Computed values

GGA-PBEsol predicts that CdPtSn (space group F-43m) has a ΔHf of -0.41 eV atom⁻¹. r²SCAN predicts that TiCr2SiC4 (space group P3m1) has a ΔHf of 0.13 eV atom⁻¹. LDA predicts that CdPt5P (space group P4/mmm) has a ΔHf of -0.35 eV atom⁻¹. r²SCAN predicts that Mo2InGaO6 (space group Pm) has a ΔHf of -1.66 eV atom⁻¹. optB88-vdW predicts that Zr4PdLi (space group P4/mmm) has a ΔHf of -0.20 eV atom⁻¹. r²SCAN gives MnFe3Ag2Al6 (space group I4mm) (remark: doubtful) a ΔHf of -0.18 eV atom⁻¹. HSE gives TiPtGe (space group P-6m2) (remark: doubtful: it includes the strain energy of another functional's geometry) a ΔHf of -0.88 eV atom⁻¹. HSE gives NaAgSe (space group P63/mmc) a ΔHf of -0.70 eV atom⁻¹. rVV10 gives Zr2Sn3S4Se6 (space group P3m1) a ΔHf of -0.81 eV atom⁻¹. mBEEF predicts that HfCrAg (space group P4/nmm) has a ΔHf of 0.08 eV atom⁻¹. r²SCAN+D3(BJ) predicts that Sr2P2O7 (space group C2/m) has a ΔHf of -2.99 eV atom⁻¹. r²SCAN predicts that Sr3CaPt6Zn2 (space group R3m) has a ΔHf of -0.89 eV atom⁻¹. WC gives Sn2TeMoS8 (space group P3m1) (remark: doubtful: it includes the strain energy of another functional's geometry) a ΔHf of -0.16 eV atom⁻¹. rSCAN predicts that RbBiS2 (space group R-3m) has a ΔHf of -0.90 eV atom⁻¹. PET-MAD-S 1.6 (machine-learned potential) gives Sr2CdSb2 (space group Cmc2_1) a ΔHf of -1.04 eV atom⁻¹. MS1 predicts that YNi4Ge (space group Cmmm) has a ΔHf of -0.51 eV atom⁻¹.